[r2SCAN+rVV10 shifted to the HSE06 gap] CsInIBr (space group Pm): static refractive index n(0) = 2.05, electronic part of the relative permittivity (ε_el) = 4.19, index of refraction at 589 nm = 2.18, zero-frequency electronic birefringence Δn(0) = 0.220, birefringence Δn at 589 nm = 0.289, direct optical absorption onset E_onset at 1 μm⁻¹ = 2.71 eV
[r2SCAN shifted to the HSE06 gap] Hg3AsS4Br (space group P63mc): static refractive index n(0) = 2.54, electronic part of the relative permittivity (ε_el) = 6.44, index of refraction at 589 nm = 2.77, zero-frequency electronic birefringence Δn(0) = 0.308, birefringence Δn at 589 nm = 0.415, direct optical absorption onset E_onset at 1 μm⁻¹ = 2.62 eV
[r2SCAN shifted to the HSE06 gap+SOC] Ag2PbSnBr6 (space group R-3): static refractive index n(0) = 2.33, electronic part of the relative permittivity (ε_el) = 5.44, index of refraction at 589 nm = 2.60, zero-frequency electronic birefringence Δn(0) = 0.044, birefringence Δn at 589 nm = 0.052, direct optical absorption onset E_onset at 1 μm⁻¹ = 2.27 eV
[r2SCAN+rVV10 shifted to the HSE06 gap] Br3H3NY (space group P-1, no. 2): static refractive index n(0) = 1.79, electronic part of the relative permittivity (ε_el) = 3.20, index of refraction at 589 nm = 1.83, zero-frequency electronic birefringence Δn(0) = 0.051, birefringence Δn at 589 nm = 0.056, Abbe no. = 30
[r2SCAN shifted to the HSE06 gap] As2BaO6 (space group P-31m, no. 162): static refractive index n(0) = 1.80, electronic part of the relative permittivity (ε_el) = 3.25, index of refraction at 589 nm = 1.82, zero-frequency electronic birefringence Δn(0) = 0.016, birefringence Δn at 589 nm = 0.018, Abbe no. = 53
[r2SCAN+rVV10 shifted to the HSE06 gap] Tl3Pb2UTe6 (space group C2/m): static refractive index n(0) = 3.86, electronic part of the relative permittivity (ε_el) = 14.9, index of refraction at 589 nm = 4.06, zero-frequency electronic birefringence Δn(0) = 0.148, birefringence Δn at 589 nm = 0.247, direct optical absorption onset E_onset at 1 μm⁻¹ = 0.93 eV
[r2SCAN shifted to the HSE06 gap] AcBaNpO6 (space group P-31c, no. 163): static refractive index n(0) = 1.98, electronic part of the relative permittivity (ε_el) = 3.91, index of refraction at 589 nm = 2.04, zero-frequency electronic birefringence Δn(0) = 0.141, birefringence Δn at 589 nm = 0.154, Abbe no. = 21
[r2SCAN+rVV10 shifted to the HSE06 gap] CeK2S3 (space group C2/m, no. 12): static refractive index n(0) = 2.24, electronic part of the relative permittivity (ε_el) = 5.04, index of refraction at 589 nm = 2.54, zero-frequency electronic birefringence Δn(0) = 0.172, birefringence Δn at 589 nm = 0.336, direct optical absorption onset E_onset at 1 μm⁻¹ = 2.53 eV
[r2SCAN+U shifted to the HSE06 gap] Mn2O9Sr3Ta (space group P-3m1, no. 164): static refractive index n(0) = 2.51, electronic part of the relative permittivity (ε_el) = 6.28, index of refraction at 589 nm = 2.69, zero-frequency electronic birefringence Δn(0) = 0.632, birefringence Δn at 589 nm = 1.105, direct optical absorption onset E_onset at 1 μm⁻¹ = 1.84 eV
[r2SCAN+rVV10 shifted to the HSE06 gap] C12H22Si2 (space group P21/c, no. 14): static refractive index n(0) = 1.66, electronic part of the relative permittivity (ε_el) = 2.75, index of refraction at 589 nm = 1.69, zero-frequency electronic birefringence Δn(0) = 0.044, birefringence Δn at 589 nm = 0.047, Abbe no. = 32
[r2SCAN+rVV10 shifted to the HSE06 gap] Cs4ErLa3S8 (space group R-3m, no. 166): static refractive index n(0) = 2.15, electronic part of the relative permittivity (ε_el) = 4.63, index of refraction at 589 nm = 2.25, zero-frequency electronic birefringence Δn(0) = 0.072, birefringence Δn at 589 nm = 0.090, Abbe no. = 14
[r2SCAN+rVV10 shifted to the HSE06 gap] C9H14Br2O2 (space group P-1): static refractive index n(0) = 1.66, electronic part of the relative permittivity (ε_el) = 2.77, index of refraction at 589 nm = 1.68, zero-frequency electronic birefringence Δn(0) = 0.076, birefringence Δn at 589 nm = 0.081, Abbe no. = 54
[r2SCAN shifted to the HSE06 gap] sodium tellurite (space group P21/c, no. 14): static refractive index n(0) = 1.86, electronic part of the relative permittivity (ε_el) = 3.45, index of refraction at 589 nm = 1.91, zero-frequency electronic birefringence Δn(0) = 0.134, birefringence Δn at 589 nm = 0.151, Abbe no. = 24
[r2SCAN shifted to the HSE06 gap] Cr3NaSe3 (space group P63/m, no. 176): static refractive index n(0) = 2.92, electronic part of the relative permittivity (ε_el) = 8.55, index of refraction at 589 nm = 2.81, zero-frequency electronic birefringence Δn(0) = 0.429, birefringence Δn at 589 nm = 0.447, direct optical absorption onset E_onset at 1 μm⁻¹ = 1.55 eV
[r2SCAN shifted to the HSE06 gap] Bi2O6SrZr (space group R3, no. 146): static refractive index n(0) = 2.22, electronic part of the relative permittivity (ε_el) = 4.92, index of refraction at 589 nm = 2.30, zero-frequency electronic birefringence Δn(0) = 0.055, birefringence Δn at 589 nm = 0.066, Abbe no. = 20
[r2SCAN+rVV10 shifted to the HSE06 gap] Bi2I2SeTe (space group Pm, no. 6): static refractive index n(0) = 3.14, electronic part of the relative permittivity (ε_el) = 9.85, index of refraction at 589 nm = 3.88, zero-frequency electronic birefringence Δn(0) = 0.199, birefringence Δn at 589 nm = 0.390, direct optical absorption onset E_onset at 1 μm⁻¹ = 2.11 eV